Computed values

RbP2H3O6 (P-1), Si substituting for P (site 2 of 2), 1 in 4 by DD-RSH-CAM (remark: doubtful) -> theoretical max. energy gap near E_F 4.952 eV
Pb2HgSnTe3Se (Pm) by PBEsol -> average volume per atom 30.8 A^3/atom
ScNiF5 (C2/c), neutral F interstitial, 28-atom cell, from the pure elements by HSE06 (remark: not the ground state; doubtful: it includes the strain energy of another functional's geometry) -> E_form 0.62 eV
In2NAs (Pmc2_1), neutral In vacancy (V_In) (site 1 of 2), cell size N_atoms = 32 by r2SCAN+SOC -> near-Fermi-level density of states (DOS, window half-width ≈ 0.4 eV) 0.295 states/eV per atom
Mg8Pt2Bi3 (Cmmm), (1 0 0) surface plane, t_film = 13.4 Å by PBEsol -> vacuum work function 3.82 eV
calcium metaniobate (CaNb2O6) (C2/m), (0 1 0) surface plane, t_film = 7.6 Å by r2SCAN -> E_vac − E_CBM 2.77 eV
Hf4ZrSe10 (C2/m) by HSE06+D3(BJ) -> theoretical max. energy gap near E_F 1.116 eV, theoretical HOMO-LUMO energy gap ΔE_HL 1.116 eV
RuFe2Ga (F-43m) by AM05 -> near-Fermi-level density of states (DOS, window half-width ≈ 0.4 eV) 1.033 states/eV per atom, spin polarization near the Fermi level -10.45 %, maximum local spin moment 2.641 μB
SrIr2SnSb (P4/nmm), substitutional As impurity at the Sn site (As_Sn), 12.5% As doping by r2SCAN -> near-Fermi-level density of states (DOS, window half-width ≈ 0.4 eV) 0.540 states/eV per atom
Zr8CrFe2Pt (C222) by MACE-MPA-0 (machine-learned potential) -> average volume per atom 19.4 A^3/atom
NiTa2S6 (C2/m), sheet, 2 layers by rVV10 -> vacuum work function 5.70 eV
NiCu2Al2 (R-3m), Co substituting for Ni, 1 in 7 by PBEsol -> substitutional energy 0.45 eV